Computed values

a near-interface As dangling bond back-bonded to three Ga atoms in HfO2/GaAs(110) (1.2 Å into the GaAs from interface 2, the lower (110) face of GaAs against HfO2, total charge 0, reaction: among the atoms of As• + HCl, a step that breaks As-H, Hf-Cl and Hf-Cl and forms As-Cl, Hf-H and Hf-H) was studied in HSE06 (remark: one path at one site in one model; a more direct path may be much lower; not checked against measurements), where its E_TS − E(DB⁰) − E(HCl, gas) equals 2.08 eV.